Computed values

formula	space group	theory	result
Sr₃Bi₄	Cmcm	r2SCAN+rVV10	resistivity times mean free path along worst axis 127 ×10⁻¹⁶ Ω m²
Pd8Sb2As	C2/m	r2SCAN	resistivity times mean free path along worst axis 31.2 ×10⁻¹⁶ Ω m²
Ca₂Mg₂Zn	Cmc2₁	r2SCAN	resistivity times mean free path along worst axis 46.4 ×10⁻¹⁶ Ω m²
ZrTi₂Co	P4/mmm	r2SCAN	resistivity times mean free path along worst axis 12.9 ×10⁻¹⁶ Ω m²; spin polarisation of current -8 %
NbVNiRh	Pmmm	r2SCAN	resistivity times mean free path along worst axis 10.3 ×10⁻¹⁶ Ω m²
Y₃MgIr₂PdZn₂	Amm2	r2SCAN	resistivity times mean free path along worst axis 20.7 ×10⁻¹⁶ Ω m²
Zr₂MnGe₂	P4/mbm	r2SCAN	resistivity times mean free path along worst axis 26.7 ×10⁻¹⁶ Ω m²; spin polarisation of current 0.0 %
Zr₁₂TiZn₃	P4/mmm	r2SCAN	resistivity times mean free path along worst axis 24.0 ×10⁻¹⁶ Ω m²
TiAu₆Al	C2/m	r2SCAN	resistivity times mean free path along worst axis 43.9 ×10⁻¹⁶ Ω m²
Y₃Ir₃Zn	Cmcm	r2SCAN	resistivity times mean free path along worst axis 33.0 ×10⁻¹⁶ Ω m²
RuSn4	I4/mmm	r2SCAN	resistivity times mean free path along worst axis 25.9 ×10⁻¹⁶ Ω m²
Ba₂AuIn	P4/mmm	r2SCAN	resistivity times mean free path along worst axis 47.3 ×10⁻¹⁶ Ω m²